When Te2Se in P63mc is calculated with rev-vdW-DF2, the D_calc is 6.17 g/cm3 and the decomposition energy (negative if stable) is 45 meV per atom.
When Ta6CN2 in P312 is calculated with PBEsol, the elastic shear modulus is 162 GPa and the elastic modulus (E) is 412 GPa.
We ran HSE06 on Mo8BeCa7Sr4Ba12O48 in Cm and found that its calculated E_g is 3.61 eV.
When V4Mn5Co in C2/m is calculated with r2SCAN, the D_calc is 6.92 g/cm3, the decomposition energy (negative if stable) is 7 meV per atom, the cohesive energy of the solid is 4.17 eV atom⁻¹ and the electronic DOS g(E_F) is 0.50 per eV per atom.
When the (110) surface of Sc5Ge2S3 in I4/mmm is calculated with RPBE (remark: on (110), next to Ge and Sc), the DFT-RPBE H2 dissociation barrier starting from the gas-phase molecule is 0.73 eV, the ΔE‡(H2* dissociation, RPBE) is 0.80 eV, the H2 dissociation TS energy (RPBE) is 0.73 eV and the DFT-RPBE energy of side-by-side H2 dissociation products is 0.68 eV.
We ran r2SCAN on Sn2ZnBeAs4 in I-4 and found that its elastic shear modulus is 41 GPa and its elastic modulus (E) is 101 GPa.
When Ga2RhMg in P21/c is calculated with r2SCAN, the D_calc is 6.83 g/cm3, the decomposition energy (negative if stable) is -53 meV per atom, the cohesive energy of the solid is 3.77 eV atom⁻¹ and the electronic DOS g(E_F) is 0.23 per eV per atom.
When the (001) surface plane of Al4W24BaGe2B24 in P-42m is calculated with r2SCAN, the surface formation energy is 0.61 J/m2.